First-principles data

When tetragonal V4SrNa2O12 (space group P4/nbm, tetragonal) is calculated with r²SCAN, the V 3d orbital occupancy per atom is 2.9, the vanadium 3d band centre (filled states only, valence band top at zero) is -2.98 eV, the O 2p orbital occupancy per atom is 4.8 and the oxygen 2p band centre (filled states only, valence band top at zero) is -1.95 eV.